Calculated properties

According to r2SCAN meta-GGA, LaRu₂Si₂ in No. 139 has a minimum Ru–Si interatomic distance of 2.38 Å and a minimum La–Ru interatomic distance of 3.27 Å.

According to r2SCAN meta-GGA, Bi₂ZnRhO₆ in No. 146 has a mean Bader basin volume V_Bader of Bi of 17.4 Å³, a mean Bader basin volume V_Bader of Zn of 8.8 Å³, a mean Bader basin volume V_Bader of Rh of 11.1 Å³ and a mean Bader basin volume V_Bader of O of 11.8 Å³.

At the r2SCAN+U level, LiFeV(PO₄)₂(OH)₂ in No. 1 shows an electron effective mass m* of 2.70 m_0.

According to r2SCAN meta-GGA, pyrite-type RuTe₂ has a B/G ratio of 1.41, a longitudinal wave velocity of 5.14 km s⁻¹, a sound velocity vT (shear mode) of 3.10 km s⁻¹, a mean sound velocity vm of 3.43 km s⁻¹, a θD of 363 K and a κph,min of 0.80 W/m·K.

At the HSE06 hybrid DFT level, KInH in No. 166 shows a calculated energy gap including spin-orbit interaction of 0.00 eV.

According to r2SCAN meta-GGA, In3Sb5O12 in I-43m has a shear modulus of 36.0 GPa, a Young's modulus of 94.0 GPa, a lateral contraction ratio ν of 0.30, a ρ of 6.42 g/cm³, a bulk modulus of 80.2 GPa and an AU of 0.33.

According to r2SCAN meta-GGA, Pd₈Ga₂Si in No. 12 has a volume of 14.9 Å^3/atom.

At the r2SCAN meta-GGA level, RbCO3 in C2/c shows a hole effective mass at 14° from the normal to the bc plane of 2.8 m_0.

At the r2SCAN+rVV10 shifted to the HSE06 gap level, CsYCdCl₆ in No. 149 shows a n(0) of 1.65, an electronic dielectric constant of 2.72, a refractive index at a wavelength of 589 nm of 1.67, an optical anisotropy Δn in the long-wavelength limit of 0.007, a birefringence value (Δn) at λ = 589 nm of 0.008 and an Abbe number (νd) of 40.

According to r2SCAN meta-GGA, Sr₂Au₃Zn₂ in No. 63 has an elastic modulus c11 of 89.3 GPa, an elastic modulus c12 of 39.9 GPa, an elastic modulus c13 of 61.2 GPa, an elastic modulus c22 of 105 GPa, an elastic modulus c23 of 41.4 GPa and an elastic modulus c33 of 85.7 GPa.

According to r2SCAN shifted to the HSE06 gap, Rb₄La₃PuO₈ in No. 166 has an ordinary index no at 589 nm (E ⊥ c) of 1.99 and an index of refraction along c at a wavelength of 589 nm of 1.86.

At the r2SCAN+rVV10 level, CdC₂O₂N₂H₆I₂ in No. 2 shows an EFG Vzz (I) of -22.7 ×10²¹ V/m², an I-site field-gradient asymmetry parameter of 0.06, an I NQCC (absolute value) of 378 MHz and a frequency of the uppermost I NQR line of 113 MHz.

At the r2SCAN meta-GGA level, Sr₃Ag₈Al₃ in No. 12 shows an unscreened plasma frequency of 3.86 eV, a r.m.s. Fermi speed of 5.45 ×10⁵ m/s, a resistivity–mean free path product (ρλ) of 19.9 ×10⁻¹⁶ Ω m², a smallest intraband plasma frequency of 3.24 eV, a largest principal value of ωp of 4.48 eV and a ρλ along the most favorable axis of 14.2 ×10⁻¹⁶ Ω m².

At the r2SCAN meta-GGA level, Sc₃Co₃Zn₈ in No. 71 shows an unscreened plasma frequency of 3.28 eV, a r.m.s. Fermi speed of 3.54 ×10⁵ m/s, a resistivity–mean free path product (ρλ) of 18.4 ×10⁻¹⁶ Ω m², a smallest intraband plasma frequency of 2.77 eV, a largest principal value of ωp of 3.71 eV and a ρλ along the most favorable axis of 15.0 ×10⁻¹⁶ Ω m².

At the r2SCAN+rVV10 level, Sn₆SbTe₃S₂ in No. 12 shows a volume of 28.4 Å^3/atom.

According to r2SCAN+rVV10, YCuTe₂ in No. 113 has an EFG Vzz (Y) of -4.45 ×10²¹ V/m², an Y-site field-gradient asymmetry parameter of 0.43, an EFG Vzz (Cu) of 1.61 ×10²¹ V/m², a Cu-site field-gradient asymmetry parameter of 0.00, a Cu NQCC (absolute value) of 8.57 MHz and a frequency of the uppermost Cu NQR line of 4.28 MHz.